Simulation summary

With DFT (r2SCAN), we obtain for Au<sub>6</sub>AgCa<sub>2</sub> [P-3m1] an absorption cross section per particle volume (C<sub>abs</sub>/V) for a small sphere immersed in water, 400 to 700 nm of 29 μm²/μm³ and an absorption cross section per particle volume (C<sub>abs</sub>/V) for a small sphere immersed in water, 700 to 1350 nm of 4.0 μm²/μm³.
With DFT (r2SCAN), we obtain for ZnNiFeTi [F-43m] an absorption cross section per particle volume (C<sub>abs</sub>/V) for a small sphere immersed in water, 400 to 700 nm of 11 μm²/μm³ and an absorption cross section per particle volume (C<sub>abs</sub>/V) for a small sphere immersed in water, 700 to 1350 nm of 5.6 μm²/μm³.
Calculations on La<sub>4</sub>GeTeS<sub>2</sub> [P2/m] with r2SCAN+rVV10 yield an absorption cross section per particle volume (C<sub>abs</sub>/V) for a small sphere immersed in water, 400 to 700 nm of 18 μm²/μm³ and an absorption cross section per particle volume (C<sub>abs</sub>/V) for a small sphere immersed in water, 700 to 1350 nm of 14 μm²/μm³.
Calculations on AuAg<sub>2</sub>Ba<sub>3</sub> [Cmmm] with DFT (r2SCAN) yield an absorption cross section per particle volume (C<sub>abs</sub>/V) for a small sphere immersed in water, 400 to 700 nm of 23 μm²/μm³ and an absorption cross section per particle volume (C<sub>abs</sub>/V) for a small sphere immersed in water, 700 to 1350 nm of 18 μm²/μm³.
With DFT (r2SCAN), we obtain for Sc10RuAl3 [P63/mmc] an absorption cross section per particle volume (C<sub>abs</sub>/V) for a small sphere immersed in water, 400 to 700 nm of 19 μm²/μm³ and an absorption cross section per particle volume (C<sub>abs</sub>/V) for a small sphere immersed in water, 700 to 1350 nm of 5.0 μm²/μm³.
Calculations on Ga<sub>4</sub>Zn<sub>3</sub>CuCa<sub>2</sub> [P-4m2] with DFT (r2SCAN) yield an absorption cross section per particle volume (C<sub>abs</sub>/V) for a small sphere immersed in water, 400 to 700 nm of 19 μm²/μm³ and an absorption cross section per particle volume (C<sub>abs</sub>/V) for a small sphere immersed in water, 700 to 1350 nm of 5.0 μm²/μm³.
With DFT (r2SCAN), we obtain for GaPt<sub>5</sub>Sc [P4/mmm] an absorption cross section per particle volume (C<sub>abs</sub>/V) for a small sphere immersed in water, 400 to 700 nm of 8.4 μm²/μm³ and an absorption cross section per particle volume (C<sub>abs</sub>/V) for a small sphere immersed in water, 700 to 1350 nm of 4.6 μm²/μm³.
With DFT (r2SCAN), we obtain for SrAuZnSn2 [I-4m2] an absorption cross section per particle volume (C<sub>abs</sub>/V) for a small sphere immersed in water, 400 to 700 nm of 13 μm²/μm³ and an absorption cross section per particle volume (C<sub>abs</sub>/V) for a small sphere immersed in water, 700 to 1350 nm of 7.5 μm²/μm³.
With DFT (r2SCAN), we obtain for Sr2Au3Ga4Si2 [Cmmm] an absorption cross section per particle volume (C<sub>abs</sub>/V) for a small sphere immersed in water, 400 to 700 nm of 19 μm²/μm³ and an absorption cross section per particle volume (C<sub>abs</sub>/V) for a small sphere immersed in water, 700 to 1350 nm of 5.5 μm²/μm³.
Calculations on Sn<sub>3</sub>Ag<sub>4</sub>MgBa<sub>2</sub> [P-4m2] with DFT (r2SCAN) yield an absorption cross section per particle volume (C<sub>abs</sub>/V) for a small sphere immersed in water, 400 to 700 nm of 24 μm²/μm³ and an absorption cross section per particle volume (C<sub>abs</sub>/V) for a small sphere immersed in water, 700 to 1350 nm of 6.8 μm²/μm³.
Calculations on MgY<sub>3</sub>La<sub>4</sub>Te<sub>8</sub> [R-3m] with r2SCAN+rVV10 yield an absorption cross section per particle volume (C<sub>abs</sub>/V) for a small sphere immersed in water, 400 to 700 nm of 17 μm²/μm³ and an absorption cross section per particle volume (C<sub>abs</sub>/V) for a small sphere immersed in water, 700 to 1350 nm of 22 μm²/μm³.
With DFT (r2SCAN), we obtain for Zn<sub>5</sub>Rh<sub>6</sub>Zr [Cmmm] an absorption cross section per particle volume (C<sub>abs</sub>/V) for a small sphere immersed in water, 400 to 700 nm of 15 μm²/μm³ and an absorption cross section per particle volume (C<sub>abs</sub>/V) for a small sphere immersed in water, 700 to 1350 nm of 6.3 μm²/μm³.
With DFT (r2SCAN), we obtain for Ni<sub>3</sub>ZrSc<sub>2</sub> [Cmmm] an absorption cross section per particle volume (C<sub>abs</sub>/V) for a small sphere immersed in water, 400 to 700 nm of 17 μm²/μm³ and an absorption cross section per particle volume (C<sub>abs</sub>/V) for a small sphere immersed in water, 700 to 1350 nm of 9.3 μm²/μm³.
With DFT (r2SCAN), we obtain for ε′-Ag<sub>17</sub>Mg<sub>54</sub> an absorption cross section per particle volume (C<sub>abs</sub>/V) for a small sphere immersed in water, 400 to 700 nm of 8.2 μm²/μm³ and an absorption cross section per particle volume (C<sub>abs</sub>/V) for a small sphere immersed in water, 700 to 1350 nm of 1.9 μm²/μm³.
With DFT (r2SCAN), we obtain for Sc<sub>2</sub>LaGe<sub>4</sub> [Immm] an absorption cross section per particle volume (C<sub>abs</sub>/V) for a small sphere immersed in water, 400 to 700 nm of 12 μm²/μm³ and an absorption cross section per particle volume (C<sub>abs</sub>/V) for a small sphere immersed in water, 700 to 1350 nm of 6.5 μm²/μm³.
With DFT (r2SCAN), we obtain for NiMoP<sub>2</sub> [Pnma] an absorption cross section per particle volume (C<sub>abs</sub>/V) for a small sphere immersed in water, 400 to 700 nm of 11 μm²/μm³ and an absorption cross section per particle volume (C<sub>abs</sub>/V) for a small sphere immersed in water, 700 to 1350 nm of 4.9 μm²/μm³.
Calculations on In<sub>2</sub>Pd<sub>3</sub>Ti [P4/mmm] with DFT (r2SCAN) yield an absorption cross section per particle volume (C<sub>abs</sub>/V) for a small sphere immersed in water, 400 to 700 nm of 18 μm²/μm³ and an absorption cross section per particle volume (C<sub>abs</sub>/V) for a small sphere immersed in water, 700 to 1350 nm of 4.5 μm²/μm³.
With DFT (r2SCAN), we obtain for SnNi<sub>9</sub>Cr<sub>2</sub> [P4/mmm] an absorption cross section per particle volume (C<sub>abs</sub>/V) for a small sphere immersed in water, 400 to 700 nm of 13 μm²/μm³ and an absorption cross section per particle volume (C<sub>abs</sub>/V) for a small sphere immersed in water, 700 to 1350 nm of 3.2 μm²/μm³.
Calculations on Au<sub>7</sub>Pd<sub>5</sub>Ba [Imm2] with DFT (r2SCAN) yield an absorption cross section per particle volume (C<sub>abs</sub>/V) for a small sphere immersed in water, 400 to 700 nm of 21 μm²/μm³ and an absorption cross section per particle volume (C<sub>abs</sub>/V) for a small sphere immersed in water, 700 to 1350 nm of 6.2 μm²/μm³.
Calculations on GaHfRu<sub>2</sub> [P4/mmm] with DFT (r2SCAN) yield an absorption cross section per particle volume (C<sub>abs</sub>/V) for a small sphere immersed in water, 400 to 700 nm of 8.2 μm²/μm³ and an absorption cross section per particle volume (C<sub>abs</sub>/V) for a small sphere immersed in water, 700 to 1350 nm of 7.7 μm²/μm³.
With DFT (r2SCAN), we obtain for TiNdGe [P4/nmm] an absorption cross section per particle volume (C<sub>abs</sub>/V) for a small sphere immersed in water, 400 to 700 nm of 15 μm²/μm³ and an absorption cross section per particle volume (C<sub>abs</sub>/V) for a small sphere immersed in water, 700 to 1350 nm of 5.5 μm²/μm³.
With DFT (r2SCAN), we obtain for Nb4GaGeC2 [P-6m2] an absorption cross section per particle volume (C<sub>abs</sub>/V) for a small sphere immersed in water, 400 to 700 nm of 12 μm²/μm³ and an absorption cross section per particle volume (C<sub>abs</sub>/V) for a small sphere immersed in water, 700 to 1350 nm of 5.4 μm²/μm³.
With DFT (r2SCAN), we obtain for Mo<sub>2</sub>Hf [P6<sub>3</sub>/mmc] an absorption cross section per particle volume (C<sub>abs</sub>/V) for a small sphere immersed in water, 400 to 700 nm of 9.6 μm²/μm³ and an absorption cross section per particle volume (C<sub>abs</sub>/V) for a small sphere immersed in water, 700 to 1350 nm of 2.7 μm²/μm³.
With DFT (r2SCAN), we obtain for RuLaAsO [P4/nmm] an absorption cross section per particle volume (C<sub>abs</sub>/V) for a small sphere immersed in water, 400 to 700 nm of 14 μm²/μm³ and an absorption cross section per particle volume (C<sub>abs</sub>/V) for a small sphere immersed in water, 700 to 1350 nm of 2.9 μm²/μm³.
Calculations on antiperovskite InCe<sub>3</sub>C with DFT (r2SCAN) yield an absorption cross section per particle volume (C<sub>abs</sub>/V) for a small sphere immersed in water, 400 to 700 nm of 18 μm²/μm³ and an absorption cross section per particle volume (C<sub>abs</sub>/V) for a small sphere immersed in water, 700 to 1350 nm of 5.4 μm²/μm³.
With DFT (r2SCAN), we obtain for Sr3AlGe3 [C2/m] an absorption cross section per particle volume (C<sub>abs</sub>/V) for a small sphere immersed in water, 400 to 700 nm of 12 μm²/μm³ and an absorption cross section per particle volume (C<sub>abs</sub>/V) for a small sphere immersed in water, 700 to 1350 nm of 5.2 μm²/μm³.
Calculations on Au<sub>8</sub>Cu<sub>2</sub>Ge [Immm] with DFT (r2SCAN) yield an absorption cross section per particle volume (C<sub>abs</sub>/V) for a small sphere immersed in water, 400 to 700 nm of 21 μm²/μm³ and an absorption cross section per particle volume (C<sub>abs</sub>/V) for a small sphere immersed in water, 700 to 1350 nm of 3.1 μm²/μm³.
Calculations on Au<sub>2</sub>Cu<sub>5</sub>Pt [I4/mmm] with DFT (r2SCAN) yield an absorption cross section per particle volume (C<sub>abs</sub>/V) for a small sphere immersed in water, 400 to 700 nm of 22 μm²/μm³ and an absorption cross section per particle volume (C<sub>abs</sub>/V) for a small sphere immersed in water, 700 to 1350 nm of 3.9 μm²/μm³.
Calculations on Pd<sub>4</sub>Ca<sub>2</sub>Sb<sub>3</sub> [Cmce] with DFT (r2SCAN) yield an absorption cross section per particle volume (C<sub>abs</sub>/V) for a small sphere immersed in water, 400 to 700 nm of 23 μm²/μm³ and an absorption cross section per particle volume (C<sub>abs</sub>/V) for a small sphere immersed in water, 700 to 1350 nm of 6.7 μm²/μm³.
Calculations on Bi<sub>3</sub>Rh<sub>2</sub>Ca<sub>3</sub> [Cmcm] with r2SCAN+rVV10 yield an absorption cross section per particle volume (C<sub>abs</sub>/V) for a small sphere immersed in water, 400 to 700 nm of 19 μm²/μm³ and an absorption cross section per particle volume (C<sub>abs</sub>/V) for a small sphere immersed in water, 700 to 1350 nm of 7.8 μm²/μm³.
Calculations on CsCl-type BeTi with DFT (r2SCAN) yield an absorption cross section per particle volume (C<sub>abs</sub>/V) for a small sphere immersed in water, 400 to 700 nm of 11 μm²/μm³ and an absorption cross section per particle volume (C<sub>abs</sub>/V) for a small sphere immersed in water, 700 to 1350 nm of 4.2 μm²/μm³.
With DFT (r2SCAN), we obtain for Ta4SiC2As [P-6m2] an absorption cross section per particle volume (C<sub>abs</sub>/V) for a small sphere immersed in water, 400 to 700 nm of 13 μm²/μm³ and an absorption cross section per particle volume (C<sub>abs</sub>/V) for a small sphere immersed in water, 700 to 1350 nm of 4.0 μm²/μm³.